Simulation summary

compound, symmetry, case, theory, remark, result
monoclinic ordered Zr0.5Ti0.5Si, "P21/m, #11", ε_biax = -3% in the (100) plane, PBEsol, -, atomic volume 15.3 Å3/atom
tetragonal ordered Ba0.5Sr0.5NbO3, "P4/mmm, #123", applied [110]–[001] shear of +6.75%, SevenNet-l3i5 (machine-learned potential), -, strain energy Es 10.87 meV atom⁻¹; shear stress τ 3.719 GPa
orthorhombic zinc silicon nitride, -, -, CHGNet 0.3.0 (machine-learned potential), -, atomic volume 10.6 Å3/atom
monoclinic ordered W0.5Mo0.5SSe, "Pm, #6", ε_biax = -3% in the (001) plane, GFN1-xTB (tight binding), doubtful: it relaxed to a cell whose proportions differ from the given one's by over 8%, "hole eff. mass (directional harmonic avg.) 1.028 m_e; strain energy Es 20.74 meV atom⁻¹; average in-plane normal stress (+ tensile, − compressive) -6.545 GPa"
cubic MgAuZn2, "Fm-3m, #225", -, PBE, -, atomic volume 16.1 Å3/atom
Cu3Au-type Pt3Sn, -, at 6 GPa, PBE, -, average DOS within approximately ±0.2 eV of the Fermi level 0.294 states/eV per atom; mean Fermi velocity ⟨vF⟩ 3.086 10⁵ m/s; Drude plasma energy ħω_p averaged over directions 2.324 eV; directionally averaged resistivity–mean free path product 30.99 10⁻¹⁶ Ω m²
ZrTiGe2Si2, F222, +1.5% biaxial strain in the (001) plane, WC, -, average DOS within approximately ±0.2 eV of the Fermi level 0.360 states/eV per atom
rhombohedral SnHfO3, "R-3, #148", ε_biax = -1.5% in the (0001) plane, rev-vdW-DF2, -, atomic volume 17.0 Å3/atom
HfSn2S5Se, -, two-dimensional (2D) nanosheet, HSE06@PBE, doubtful, EA 5.34 eV
tetragonal Ba3Hf2SnO9, "P4/mmm, #123", -, PBEsol, -, formation energy per atom -3.14 eV atom⁻¹
orthorhombic HfWSiGe, "Pmmm, #47", -, r2SCAN, -, formation energy per atom -0.03 eV atom⁻¹
tetragonal HfVO4, "P-421m, #113", ε_biax = -2% in the (001) plane, PBEsol, -, atomic volume 10.8 Å3/atom
TaVO5, Pmc21, on the lattice of TaNbO5, PBE, -, calculated min. direct gap 1.635 eV
trigonal ordered W0.5Mo0.5S1.5Se0.5, "P3m1, #156", ε_biax = +2% in the (0001) plane, HSE06@PBE, -, calculated min. direct gap 1.369 eV
hexagonal ordered W0.5Mo0.5S2, "P-6m2, #187", ε_biax = +0.75% in the (0001) plane, optB88-vdW, -, "strain energy Es 1.724 meV atom⁻¹; average in-plane normal stress (+ tensile, − compressive) 1.976 GPa"
orthorhombic MnCoNi6, "Pmm2, #25", under uniaxial strain of +2% in the [010] direction, PBEsol, -, unit-cell edge length a 3.994 Å; b lattice parameter 5.034 Å; lattice parameter c 4.253 Å; density ρ 9.049 g/cc; nearest-neighbor distance averaged over all atoms 2.451 Å; shortest Ni nearest-neighbour distance 2.447 Å